With r2SCAN meta-GGA, we obtain for Ti₄Ru₃Pt [Pmmm, orthorhombic] a resistivity times mean free path along worst axis of 16.8 ×10⁻¹⁶ Ω m².
Calculations on Ta₄Nb₃Ru [P4/mmm, tetragonal] with r2SCAN meta-GGA yield an electrons per atom (filled shells, Ta 5d) of 3.9, a band centre from the Fermi level (filled shells, Ta 5d) of -2.02 eV, an electrons per atom (filled shells, Nb 4d) of 4.3, a band centre from the Fermi level (filled shells, Nb 4d) of -1.80 eV, an electrons per atom (filled shells, Ru 4d) of 7.3 and a band centre from the Fermi level (filled shells, Ru 4d) of -3.12 eV.
Calculations on Ca₂NiIr₃ [R-3m, rhombohedral] with r2SCAN meta-GGA yield a unscreened plasma energy of free electrons of 3.89 eV, a least unscreened plasma energy over polarisations of 2.84 eV, a plasmonic quality −ε1/ε2 at 633 nm of 0.58, a sunlight absorbed by an opaque piece of 33 %, a daylight through a 10 nm film of 19 % and a width of hyperbolic range of 0.00 eV.
Calculations on SrZnGa₃ [I4mm, tetragonal] with r2SCAN meta-GGA yield an electrons per atom (filled shells, Zn 3d) of 9.9, a band centre from the Fermi level (filled shells, Zn 3d) of -7.63 eV, an electrons per atom (filled shells, Ga 4s) of 1.2, a band centre from the Fermi level (filled shells, Ga 4s) of -6.23 eV, an electrons per atom (filled shells, Ga 4p) of 2.5 and a band centre from the Fermi level (filled shells, Ga 4p) of -3.08 eV.
Calculations on TaGeSi [P3212] with r2SCAN meta-GGA yield a mean interband ε2 from 800 to 2500 nm of 20.
Calculations on BaIn₄ [I4/mmm, tetragonal] with r2SCAN meta-GGA yield an absorption of a small sphere in water (400 to 700 nm) of 12 μm²/μm³ and an absorption of a small sphere in water (700 to 1350 nm) of 4.9 μm²/μm³.
Calculations on Zr₅Ge₂Si₂ [Cmce, orthorhombic] with r2SCAN meta-GGA yield a colour CIELAB (L*) of 74, a colour CIELAB (a*) of 1, a colour CIELAB (b*) of 2 and a colour CIELAB (C*) of 2.
With r²SCAN+rVV10, we obtain for RbScGeS₃ [P2₁/m, monoclinic] an electrons per atom (filled shells, Rb 4p) of 6.0, a band centre from the valence band top (filled shells, Rb 4p) of -11.37 eV, an electrons per atom (filled shells, Sc 3d) of 1.6, an electrons per atom (filled shells, Ge 4s) of 1.6, a band centre from the valence band top (filled shells, Ge 4s) of -7.58 eV and an electrons per atom (filled shells, Ge 4p) of 2.2.
Calculations on C20H14CuN10O14S4 [P-1] with r²SCAN+rVV10 yield a mean Bader charge (Cu) of 1.26 e, a mean Bader charge (C) of 0.25 e, a mean Bader charge (O) of -0.58 e, a mean Bader charge (N) of -0.09 e, a mean Bader charge (H) of 0.12 e and a mean Bader charge (S) of 0.28 e.
With r2SCAN meta-GGA, we obtain for Sc₃HfGeSi₇ [Pmm2, orthorhombic] a mean Bader charge (Sc) of 1.48 e, a mean Bader charge (Hf) of 1.48 e, a mean Bader charge (Ge) of -1.05 e and a mean Bader charge (Si) of -0.69 e.
Calculations on Ni3RhPd [P-1] with r2SCAN meta-GGA yield a mean Bader basin volume (Ni) of 10.8 Å³, a mean Bader basin volume (Rh) of 14.4 Å³ and a mean Bader basin volume (Pd) of 14.7 Å³.
Calculations on Rb2RaCd2O4 [C2/m] with r2SCAN meta-GGA yield an electron mass (at 20° from the normal to the ab plane) of 0.28 m_e, an electron mass (along [10−1]) of 0.54 m_e and an electron mass (along b) of 0.56 m_e.
Calculations on NiV(BO₃)₂ [P-1, triclinic] with r²SCAN+U yield a largest spin moment within a sphere of 1.72 μB.
Calculations on Ba2AgGa4Al3 [P-4m2] with r2SCAN meta-GGA yield a colour CIELAB (L*) of 80, a colour CIELAB (a*) of -2, a colour CIELAB (b*) of 0.00 and a colour CIELAB (C*) of 2.
With r²SCAN+rVV10, we obtain for ScInO₂Cl₂ [Pmm2, orthorhombic] a field gradient Vzz (Sc) of -2.91 ×10²¹ V/m², a field gradient's asymmetry (Sc) of 0.91, a quadrupole coupling size (Sc) of 15.5 MHz, a highest NQR line (Sc) of 3.02 MHz, a field gradient Vzz (In) of -6.14 ×10²¹ V/m² and a field gradient's asymmetry (In) of 0.58.
Calculations on Er₂Fe₃Si₅ [P4/mnc, tetragonal] with r2SCAN meta-GGA yield a net moment without 4f moments of 0.00 μB per formula unit.
With r²SCAN+rVV10, we obtain for La4GeSb2 [I-42d] a nearest neighbours (La–Ge) of 3.05 Å and a nearest neighbours (La–Sb) of 3.21 Å.
With r²SCAN+rVV10, we obtain for C9H19O4PSi [P21] an electron density of states mass of 8.9 m_e, an effective density of conduction states at 300 K of 6.6e+20 per cm³, a distance to the next conduction band of 0.00 eV, a hole mass of 13 m_e, a hole density of states mass of 8.2 m_e and an effective density of valence states at 300 K of 5.9e+20 per cm³.
With r2SCAN meta-GGA, we obtain for RbK₂CmV₂O₈ [P-3m1, trigonal] a formation energy of -2.73 eV per atom.
Calculations on Ba₂PdZn₃Ga₄ [P-4m2, tetragonal] with r2SCAN meta-GGA yield a mean Bader charge (Ba) of 1.23 e, a mean Bader charge (Pd) of -0.76 e, a mean Bader charge (Zn) of -0.26 e and a mean Bader charge (Ga) of -0.23 e.
Calculations on Na₅BrCl₄ [R-3m, rhombohedral] with r2SCAN meta-GGA yield a nearest neighbours (Na–Cl) of 2.82 Å and a nearest neighbours (Na–Br) of 2.92 Å.
Calculations on Sc4InBiO [Cmcm] with r2SCAN meta-GGA yield a mean Bader basin volume (Sc) of 12.8 Å³, a mean Bader basin volume (In) of 39.9 Å³, a mean Bader basin volume (Bi) of 40.8 Å³ and a mean Bader basin volume (O) of 12.5 Å³.
With r2SCAN meta-GGA, we obtain for Sr₃Zn [P4/mmm, tetragonal] (remark: metallic, and in good metals electrons carry most of the heat) an electronic thermal conductivity by Wiedemann Franz at 300 K of 30 W/(m K), a bulk over shear modulus of 1.49, a longitudinal sound speed of 3.17 km/s, a transverse sound speed of 1.89 km/s, a mean sound speed of 2.09 km/s, a Debye temperature of 179 K and a minimum lattice thermal conductivity of 0.32 W/(m K).
With r2SCAN meta-GGA, we obtain for Sc₅Zr₂ [C2/c, monoclinic] an elastic constant (C44) of 38.4 GPa, an elastic constant (C55) of 39.9 GPa, an elastic constant (C66) of 35.0 GPa, an elastic constant (C15) of -2.2 GPa, an elastic constant (C25) of -3.7 GPa and an elastic constant (C35) of -1.1 GPa.